{"formula": "MgHgZn2Te4", "sg": "I-42m", "xc": "r2SCAN+rVV10", "ρ [g cm⁻³]": 5.81, "decomposition energy ΔEd (compound minus competing phases) [meV atom⁻¹]": 18, "cohesion energy [eV atom⁻¹]": 2.54}
{"formula": "neodymium gallium borate (NdGa3(BO3)4)", "sg": "R3, rhombohedral", "xc": "r2SCAN+rVV10", "ρ [g cm⁻³]": 5.03}
{"formula": "Ca6Co3FeO12", "sg": "C2, monoclinic", "xc": "r2SCAN+U", "ρ [g cm⁻³]": 4.48, "decomposition energy ΔEd (compound minus competing phases) [meV atom⁻¹]": 11}
{"formula": "Mn9Fe4Ga11", "sg": "Cmmm", "xc": "r2SCAN", "ρ [g cm⁻³]": 7.35, "decomposition energy ΔEd (compound minus competing phases) [meV atom⁻¹]": 91, "cohesion energy [eV atom⁻¹]": 3.41, "total DOS at the Fermi energy [per eV per atom]": 0.53}
{"formula": "Ca2LaO2(AsO4)", "sg": "Cmc2_1, orthorhombic", "case": "without spin polarization", "xc": "r2SCAN", "ρ [g cm⁻³]": 4.40, "cohesion energy [eV atom⁻¹]": 5.68}
{"formula": "CdAl4As4Se", "sg": "R3m, rhombohedral", "xc": "r2SCAN+rVV10", "ρ [g cm⁻³]": 4.21, "decomposition energy ΔEd (compound minus competing phases) [meV atom⁻¹]": 9, "cohesion energy [eV atom⁻¹]": 3.75}
{"formula": "Bi3SeS2", "sg": "P-3m1, trigonal", "xc": "r2SCAN+D4", "ρ [g cm⁻³]": 7.43, "decomposition energy ΔEd (compound minus competing phases) [meV atom⁻¹]": 44}
{"formula": "As4S5", "sg": "P21/m", "xc": "r2SCAN+rVV10", "ρ [g cm⁻³]": 3.37, "decomposition energy ΔEd (compound minus competing phases) [meV atom⁻¹]": 9, "cohesion energy [eV atom⁻¹]": 3.22, "experimental value": "density = 3.385 g/cm³ (uzonite)"}
{"formula": "In2TeS2", "sg": "I4_1md, tetragonal", "xc": "r2SCAN+rVV10", "ρ [g cm⁻³]": 4.52, "decomposition energy ΔEd (compound minus competing phases) [meV atom⁻¹]": 35, "cohesion energy [eV atom⁻¹]": 3.41}
{"formula": "CaRhH3", "sg": "Pm-3m, cubic", "xc": "r2SCAN", "ρ [g cm⁻³]": 5.05, "decomposition energy ΔEd (compound minus competing phases) [meV atom⁻¹]": -14, "cohesion energy [eV atom⁻¹]": 3.56, "total DOS at the Fermi energy [per eV per atom]": 0.17}
{"formula": "Y2MnFeO6", "sg": "P2_1/c, monoclinic", "xc": "r2SCAN", "ρ [g cm⁻³]": 5.71, "decomposition energy ΔEd (compound minus competing phases) [meV atom⁻¹]": 14, "cohesion energy [eV atom⁻¹]": 6.23}
{"formula": "Li6ZnCl8", "sg": "Fm-3m, cubic", "xc": "r2SCAN", "ρ [g cm⁻³]": 2.42, "decomposition energy ΔEd (compound minus competing phases) [meV atom⁻¹]": 6, "cohesion energy [eV atom⁻¹]": 3.35}